{"compound": "MoNi4 on Ge(001)", "method": "DFT-r2SCAN", "interface energy per unit area [J/m²]": 0.51}
{"compound": "interface between Cr(110) and HfO2(111) (baddeleyite structure)", "method": "r²SCAN+rVV10", "metal–substrate distance [Å]": 1.54}
{"compound": "InAlAs (In fraction 0.4375)–InAlP (In fraction 0.8125) heterointerface (substrate: InP(001))", "method": "HSE06+SOC", "conduction band offset ΔEc (positive if lower in the first layer) [eV]": -0.062, "valence band offset ΔEv (positive if lower in the second layer) [eV]": 0.210, "calculated energy gap of the first layer [eV]": 1.528, "calculated energy gap of the second layer [eV]": 1.676}
{"compound": "Sn3Pt on amorphous Al2O3", "method": "DFT-r2SCAN", "remark": "a learned potential made the glass; this method failed a lab check: effective work function on HfO₂", "effective gate work function φm,eff [eV]": 4.300}
{"compound": "interface between Ag(111) and VSi2(0001) (C40 type)", "method": "r²SCAN+rVV10", "ideal work of separation (W_sep) [J/m²]": 2.00, "work of adhesion (limited to the metal's work of cohesion) [J/m²]": 2.00, "angle of contact [°]": 52, "metal–substrate distance [Å]": 2.29}
{"compound": "largely disordered Lu3Ru in contact with amorphous HfO2", "method": "DFT-r2SCAN", "remark": "a learned potential made the glass", "vacuum WF of the gate electrode with the dielectric removed [eV]": 3.071, "work per unit area to separate the interface without relaxation [J/m²]": 4.253}
{"compound": "Sr2Nb5O9(001)/tetragonal GeO2(100)", "method": "r²SCAN+rVV10 with HSE06 band edges", "remark": "this method failed a lab check: a barrier's change between two metals on one substrate", "barrier height ΦBn [eV]": 0.68, "barrier height ΦBp [eV]": 3.07}
{"compound": "GaSb channel with an amorphous TiO2 dielectric", "method": "r²SCAN with hybrid band edges", "remark": "a learned potential made the glass; this method failed its lab check", "electron injection barrier [eV]": 0.767, "hole injection barrier [eV]": 3.377}
{"compound": "interfacial gallium impurity on silicon lattice sites, PtSi(110) on Si(111)", "system": "incorporated dose: 1.3x10^14 at/cm2", "method": "DFT-r2SCAN", "remark": "an idealized interface; this method failed its lab check", "dopant segregation energy (interface minus Si bulk) [eV]": -1.20, "impurity segregation energy (interface minus bulk PtSi) [eV]": -0.14, "solute partitioning energy from silicon into PtSi [eV]": -1.07, "electron Schottky barrier height shift, doped minus undoped [eV]": 0.07}
{"compound": "Ir3Si4(100)/Ta2O5(100)", "method": "r²SCAN+rVV10 with HSE06 band edges", "remark": "this method failed a lab check: a barrier's change between two metals on one substrate", "barrier height ΦBn [eV]": 0.47, "barrier height ΦBp [eV]": 4.22}
{"compound": "Ga(010) on IrO2(110) (rutile structure)", "method": "r²SCAN+rVV10", "remark": "this method failed its lab check", "ideal work of separation (W_sep) [J/m²]": 2.74, "work of adhesion (limited to the metal's work of cohesion) [J/m²]": 2.64, "angle of contact [°]": 0}
{"compound": "Sr/AlN(0001) interface", "method": "r²SCAN with HSE06 band edges", "remark": "this method failed its lab check", "barrier height ΦBn [eV]": 1.84, "barrier height ΦBp [eV]": 3.77}
{"compound": "MgTe(11-20)/AlSb(110) interface", "method": "r²SCAN+rVV10 with HSE06 band edges", "valence band offset ΔEv (positive if lower in the substrate) [eV]": -1.24, "conduction band offset ΔEc (positive if lower in the substrate) [eV]": 0.32}
{"compound": "interface between Ag(111) and Mo2C(110) (ζ-Fe2N type)", "method": "r²SCAN+rVV10", "ideal work of separation (W_sep) [J/m²]": 2.58, "work of adhesion (limited to the metal's work of cohesion) [J/m²]": 2.48, "angle of contact [°]": 0, "metal–substrate distance [Å]": 2.08}
{"compound": "GaN channel with an amorphous Zn0.9Ta0.1O0.7N0.3 dielectric", "method": "DFT-r2SCAN", "remark": "a learned potential made the glass", "insulator density [g/cm^3]": 5.722, "optical permittivity of the dielectric": 4.759}
{"compound": "In segregated at the SiO2/Si(110) interface on the Si site, graded interface model", "system": "incorporated dose: 1.59x10^14 at/cm2", "method": "DFT-HSE06", "remark": "an idealized interface; this method failed its lab check", "dopant segregation energy (interface minus Si bulk) [eV]": -0.40}